Simulation summary

theta-Al2O3 (C2/m), F on O's site next to Mg on Al's site, in its lowest form at each charge; HSE06 hybrid DFT (remark: a charge isn't stable at this strain; not checked against measurements); strain-induced shift in formation energy under +2% in-plane biaxial strain on (001), q = -2, E_F = E_VBM: -279 meV